Calculated properties

Calculations on Si₂Se [Cmcm, #63] with DFT-r2SCAN yield a net magnetic moment μ of 0.00 Bohr magnetons per atom.
With r2SCANh, we obtain for Sc₆ReO₁₂ [R3̄, #148] (remark: the magnetic order is undecided) a net magnetic moment μ of 0.00 Bohr magnetons per atom.
With DFT-r2SCAN, we obtain for Al₃Si [Pm3̄m, #221] a net magnetic moment μ of 0.00 Bohr magnetons per atom.
Calculations on Y₆CN₂ [C2/m, #12] with DFT-r2SCAN yield a net magnetic moment μ of 0.00 Bohr magnetons per atom.
With DFT-r2SCAN, we obtain for PbTi₃N₂ [P6₃/mmc, #194] a net magnetic moment μ of 0.00 Bohr magnetons per atom.
With r2SCAN+rVV10, we obtain for NaCu₃As₂ [C2/m, #12] a net magnetic moment μ of 0.00 Bohr magnetons per atom.
Calculations on Sc5As2 [C2/c] with DFT-r2SCAN yield a net magnetic moment μ of 0.21 Bohr magnetons per atom.
With r2SCAN+rVV10, we obtain for Pt₈Au [Immm, #71] a net magnetic moment μ of 0.00 Bohr magnetons per atom.